We ran r²SCAN on Rh2S3 (R-3) and found that its valence-band separation Ev1 − Ev2 is 0.09 eV.